Simulation summary

At the HISS level, substitutional Sb on the P site (site 1 of 4) in In<sub>6</sub>GaP<sub>4</sub>As<sub>3</sub> (#1) (site fraction 1/8) shows a theoretical largest spacing between adjacent energy levels near the Fermi level of 1.233 eV and a theoretical energy of the lowest unoccupied state relative to the highest occupied state of 1.233 eV.
At the ωB97X level, substitutional Ba on the Sr site (site 2 of 2) in Sr<sub>3</sub>Bi<sub>2</sub>S<sub>4</sub>Te<sub>2</sub> (#166) (site fraction 1/9) shows a theoretical largest spacing between adjacent energy levels near the Fermi level of 5.521 eV and a theoretical energy of the lowest unoccupied state relative to the highest occupied state of 5.521 eV.